First-principles data

Within PBE0-D3(BJ)//ωB97X-D3(BJ), the neutral H loss channel in DEA to gaseous C2H5Br leaving CH2BrCH2⁻ as a loosely bound complex (parent molecule: bromoethane) (remark: not checked against measurements) is found to have a thermochemical threshold at 0 K of 1.13 eV.
Within CCSD(T)//ωB97X-D3(BJ), the gas-phase ion-pair formation e⁻ + SiMe4 → SiMe3⁺ + CH3⁻ + e⁻ (remark: not checked against measurements) is found to have a thermochemical threshold at 0 K of 10.14 eV.
Within PBE0-D3(BJ)//ωB97X-D3(BJ), the gas-phase dipolar dissociation e⁻ + Ni(CO)3(N2) → Ni(CO)2(N2)⁻ + CO⁺ + e⁻ (remark: not checked against measurements; the double hybrid and the other functionals disagree) is found to have a thermochemical threshold at 0 K of 14.11 eV.
the gas-phase dissociative ionization e⁻ + GaMe(SH) → GaMe⁺ + SH + 2 e⁻ was studied in r2SCAN-D4//ωB97X-D3(BJ) (remark: not checked against measurements), where its thermochemical threshold at 0 K equals 9.96 eV.
the polar dissociation of an isolated WF4(OH) molecule to WF3(OH)⁺ and F⁻ by electron impact was studied in B2GP-PLYP-D3(BJ)//ωB97X-D3(BJ) (remark: not checked against measurements), where its thermochemical threshold at 0 K equals 9.73 eV.
Within B2GP-PLYP-D3(BJ)//ωB97X-D3(BJ), the gas-phase dissociative ionization e⁻ + FeF2(CO)3 → FeF2(CO)2⁺ + CO + 2 e⁻ (remark: not checked against measurements; a ground state's spin is unsure) is found to have a thermochemical threshold at 0 K of 9.41 eV.
Within PBE0-D3(BJ)//ωB97X-D3(BJ), the gas-phase dissociative ionization e⁻ + AlMe2(O2CH) → AlMe(O2CH) + CH3⁺ + 2 e⁻ (remark: not checked against measurements) is found to have a thermochemical threshold at 0 K of 13.54 eV.
the gas-phase dissociative ionization e⁻ + Ir(MeCp)(C4H6) → Ir(C4H6) + MeCp⁺ + 2 e⁻ (ligand: butadiene) was studied in r2SCAN-D4//ωB97X-D3(BJ) (remark: not checked against measurements; a ground state's spin is unsure), where its thermochemical threshold at 0 K equals 13.04 eV.
the reaction MoO2Cl2(AsH3)(g) + e⁻ → MoO2Cl2(g) + AsH3⁺(g) + 2e⁻ was studied in B2GP-PLYP-D3(BJ)//ωB97X-D3(BJ) (remark: not checked against measurements), where its thermochemical threshold at 0 K equals 9.87 eV.
the gas-phase dissociative electron attachment e⁻ + GaMe(NH3) → Ga(NH3) + CH3⁻ was studied in PBE0-D3(BJ)//ωB97X-D3(BJ) (remark: not checked against measurements), where its thermochemical threshold at 0 K equals 2.61 eV.
Cl-atom loss on electron ionization of gaseous SnCl3 (products: SnCl2⁺ + Cl + 2 e⁻) was studied in PBE0-D3(BJ)//ωB97X-D3(BJ) (remark: not checked against measurements), where its thermochemical threshold at 0 K equals 11.76 eV.
Within r2SCAN-D4//ωB97X-D3(BJ), the polar dissociation of an isolated NbOF3 molecule to NbF3⁺ and O⁻ by electron impact (remark: not checked against measurements) is found to have a thermochemical threshold at 0 K of 14.62 eV.
Within r2SCAN-D4//ωB97X-D3(BJ), electron-impact dissociative attachment of CF2I2 gas forming CFI2 and F⁻ (remark: not checked against measurements) is found to have a thermochemical threshold at 0 K of 1.31 eV.
the gas-phase ion-pair formation e⁻ + TaCl4Br → TaCl3Br⁺ + Cl⁻ + e⁻ was studied in PBE0-D3(BJ)//ωB97X-D3(BJ) (remark: not checked against measurements), where its thermochemical threshold at 0 K equals 7.16 eV.
Within r2SCAN-D4//ωB97X-D3(BJ), the gas-phase dissociative electron attachment e⁻ + SnH(NMe2)2 → Sn(NMe2)2 + H⁻ (remark: not checked against measurements) is found to have a thermochemical threshold at 0 K of 0.62 eV.
F-atom loss on electron ionization of gaseous GeF2(NH2)2 (products: GeF(NH2)2⁺ + F + 2 e⁻) was studied in B2GP-PLYP-D3(BJ)//ωB97X-D3(BJ) (remark: not checked against measurements), where its thermochemical threshold at 0 K equals 12.63 eV.
the dissociative (e,2e) reaction of gas-phase MoH2F leading to atomic F and rearranged MoH2⁺ was studied in ωB97M-V//ωB97X-D3(BJ) (remark: not checked against measurements), where its thermochemical threshold at 0 K equals 12.23 eV.
Within CCSD(T)//ωB97X-D3(BJ), electron-impact dissociative attachment of SiH2FI gas forming SiH2I and F⁻ (remark: not checked against measurements) is found to have a thermochemical threshold at 0 K of 3.08 eV.
the polar dissociation of an isolated SbO(OH)2 molecule to Sb(OH)2⁺ and O⁻ by electron impact was studied in ωB97M-V//ωB97X-D3(BJ) (remark: not checked against measurements), where its thermochemical threshold at 0 K equals 9.18 eV.
Within ωB97M-V//ωB97X-D3(BJ), the gas-phase dissociative electron attachment e⁻ + Ta(NtBu)(NEt2) → Ta(NtBu)⁻ + NEt2 (remark: not checked against measurements) is found to have a thermochemical threshold at 0 K of 3.26 eV.
the gas-phase dissociative electron attachment e⁻ + AlCl3(NMe3) → AlCl2(NMe3)⁻ + Cl was studied in ωB97M-V//ωB97X-D3(BJ) (remark: not checked against measurements), where its thermochemical threshold at 0 K equals 4.10 eV.
Within CCSD(T)//ωB97X-D3(BJ), the gas-phase dissociative electron attachment e⁻ + ScH(vinyl)2 → Sc(vinyl)2⁻ (rearranged) + H (remark: not checked against measurements; spin-contaminated) is found to have a thermochemical threshold at 0 K of 2.65 eV.
Within B2GP-PLYP-D3(BJ)//ωB97X-D3(BJ), the gas-phase dissociative ionization e⁻ + Si(CH2tBu)Cl3 → Si(CH2tBu)Cl2⁺ + Cl + 2 e⁻ (remark: not checked against measurements) is found to have a thermochemical threshold at 0 K of 11.52 eV.
the gas-phase dissociative ionization e⁻ + SnF4(SMe2) → SnF3(SMe2)⁺ + F + 2 e⁻ was studied in B2GP-PLYP-D3(BJ)//ωB97X-D3(BJ) (remark: not checked against measurements), where its thermochemical threshold at 0 K equals 12.03 eV.